First-principles data

HSE06 run on Na₄O₃Zn in C2/m finished: calculated band gap = 3.07 eV
PBEsol run on Si: silicon with 2 Si added, structure a590d9 finished: energy from the start = 0.74 eV
r2SCAN run on Ca₂GaPd₃ (0001) surface in R3̄m finished: surface energy = 1.14 J/m2
PBE run on trigonal BaSi2 in P-3m1 finished: formation energy = -0.37 eV/atom; vs experiment: BaSi2 (Pnma): formation enthalpy = -36.6 kcal/mol (298 K)
HSE06+D3 run on O₆PbTi₂ in P4₂/mnm finished: formation energy = -2.35 eV/atom
r2SCAN run on Hf8Cu16Si16H in Pmm2, no spin finished: density = 8.52 g/cm³, cohesive energy = 4.99 eV/atom, states at Fermi level = 0.243 per eV per atom
PBE with saddles run on Cu with 0.16% Zr, 80 nm grains and Σ5(310) boundaries finished: activation energy of the metal in the covered boundary = 1.35 eV, solute left in the grains = 0.016 at%, segregation energy = -1.63 eV, log10 of the lifetime in hours = 6.35
r2SCAN run on Ba(BrO3)2 in Fdd2 finished: formation energy = -0.74 eV/atom; vs experiment: Ba(BrO3)2 (phase not stated): formation enthalpy = -752.66 kJ/mol (298 K)